Simulation summary

| Compound | Symmetry | Functional | Remark | Top optical phonon [cm-1] |
|---|---|---|---|---|
| Mo4AuGeC2 | P-6m2 | r2SCAN | without LO-TO splitting | 606 |
| Hf4AgIn3 | I4/mmm | PET-OMat-S (machine-learned potential) | without LO-TO splitting | 164 |
| Ca2Pt2Hg | Immm, No. 71 | HSE06 | without LO-TO splitting | 218 |
| Mn5P3 | I4/mcm, No. 140 | MACE-MPA-0 (machine-learned potential) | without LO-TO splitting | 397 |
| Sr3Bi2 | R-3, No. 148 | PET-MAD-S 1.6 (machine-learned potential) | without LO-TO splitting | 143 |
| C5H7I2N5 | Pnma, No. 62 | SevenNet-0+D3(BJ) (machine-learned potential) | doubtful: it relaxed to a cell whose proportions differ from the given one's by over 8%; without LO-TO splitting | 3227 |
| PbHg4S3Se2 | Imm2, No. 44 | PET-MAD-S 1.6 (machine-learned potential) | without LO-TO splitting | 238 |
| GdCoGe3 | I4mm | SevenNet-l3i5 (machine-learned potential) | without LO-TO splitting | 309 |
| Hf11Mo | Immm, No. 71 | PET-MAD-S 1.6 (machine-learned potential) | without LO-TO splitting | 189 |
| Hf4GaGeC2 | P-6m2 | PBEsol | without LO-TO splitting | 606 |
| VFeIrNi | Pmmm, No. 47 | MACE-MPA-0 (machine-learned potential) | without LO-TO splitting | 247 |
| Ba3SrZn3H14 | P31m, No. 157 | SevenNet-l3i5 (machine-learned potential) | without LO-TO splitting | 1770 |